cubic In2O3, substitutional aluminum on the indium site next to substitutional nitrogen on the oxygen site, charge +2, C1 symmetry, local vibrational mode: the 2nd highest of 3 found about its light atoms, shared by the defect's Al and N
functional: HSE06 at r²SCAN's lattice
remark: its lab check passed, but had no case like this
wave number within the harmonic approximation: 685 cm-1